Simulation summary

At the r2SCAN level, ScY3La4S8 (space group R-3m) shows a ρλ figure of merit along the worst transport axis of 14.6 ×10⁻¹⁶ Ω m².
At the r2SCAN level, Au3Co2Zr3 (space group P-62m) shows a ρλ figure of merit along the worst transport axis of 20.6 ×10⁻¹⁶ Ω m².
According to r2SCAN, Rh2YbSiP (space group I4mm) has a ρλ figure of merit along the worst transport axis of 17.7 ×10⁻¹⁶ Ω m².
According to r2SCAN, AlGaZn3 (space group P6_3mc) has a ρλ figure of merit along the worst transport axis of 8.36 ×10⁻¹⁶ Ω m².
According to r2SCAN, CoSi4 (space group P3121) has a ρλ figure of merit along the worst transport axis of 32.5 ×10⁻¹⁶ Ω m².
At the r2SCAN+U level, W4ScO12 (space group C2/m) shows a ρλ figure of merit along the worst transport axis of 81.0 ×10⁻¹⁶ Ω m².
According to r2SCAN, YPdAu (space group I4mm) has a ρλ figure of merit along the worst transport axis of 17.6 ×10⁻¹⁶ Ω m².
At the r2SCAN level, AuAg3F12 (space group P-1) shows a ρλ figure of merit along the worst transport axis of 722 ×10⁻¹⁶ Ω m² and a transport spin polarization Pt of 59 %.
According to r2SCAN, GaAu2AgSc4 (space group R-3m) has a ρλ figure of merit along the worst transport axis of 13.4 ×10⁻¹⁶ Ω m².
According to r2SCAN+rVV10, Y4Sb2AsS (space group P2/m) has a ρλ figure of merit along the worst transport axis of 29.2 ×10⁻¹⁶ Ω m².
According to r2SCAN, VRh2Cu (space group P4/mmm) has a ρλ figure of merit along the worst transport axis of 15.1 ×10⁻¹⁶ Ω m² and a transport spin polarization Pt of 31 %.
According to r2SCAN, IrLa4Ge3 (space group Pmm2) has a ρλ figure of merit along the worst transport axis of 55.6 ×10⁻¹⁶ Ω m² and a transport spin polarization Pt of 9 %.